Computed values

The point defect Ti_In in CuPt-ordered In₀.₅Ga₀.₅P in R3m (substitution level 1/7) was studied in PBE, where its M_tot per cell equals 0.942 μB and its largest local magnetic moment (spin contribution) equals 0.561 μB.
The point defect Cu_Ir⁰ in IrCuAl₂ in Cmme (calculated in a cell of 32 atoms) was studied in r2SCAN, where its average outward displacement of the defect's nearest neighbors equals 0.002 angstrom and its largest displacement magnitude among host-lattice atoms equals 0.074 angstrom.